First-principles data

[r²SCAN molecular dynamics] clean Al(100) + 18.9 F/nm², recoil ejection of F from the surface, kick along the outward normal to the F atom, which has 1 F-Al bond to the surface and lies 0.01 Å below the highest atom, 1.27 nm² cell at 0 K, one trajectory after a recoil of 9.075 eV: E⊥(F) at t = 5.75 fs = 7.73 eV, E⊥(F) at t = 12.21 fs = 5.66 eV, E⊥(F) at t = 18.4 fs = 4.15 eV, E⊥(F) at t = 27.13 fs = 2.75 eV, E⊥(F) at t = 37.36 fs = 1.98 eV, E⊥(F) at t = 50.8 fs = 1.55 eV
[r²SCAN molecular dynamics] monolayer of MoS₂ to which 1.4 F per nm² have been added, recoil ejection of F from the surface, kick along the outward normal to the F atom, which has 1 F-S bond to the surface and is outermost, 1.40 nm² cell at 0 K, one trajectory after a recoil of 2.715 eV: E⊥(F) at t = 10.26 fs = 2.05 eV, E⊥(F) at t = 23.44 fs = 1.19 eV, E⊥(F) at t = 40.62 fs = 0.74 eV, E⊥(F) at t = 60.23 fs = 0.59 eV, E⊥(F) at t = 79.84 fs = 0.55 eV